Computed values

r²SCAN run on orthorhombic SmCrO3 finished: heat of formation = -3.19 eV/atom
r2SCAN+D4 run on 1T-VSe2 (P-3m1) finished: heat of formation = -0.85 eV/atom
rev-vdW-DF2 run on CsVO3 (Pbcm) finished: heat of formation = -2.50 eV/atom
optB88-vdW run on beta-GaS (P6_3/mmc) finished: heat of formation = -0.70 eV/atom; vs experimental value: formation enthalpy -46.4 kcal/mol (298 K, combustion calorimetry)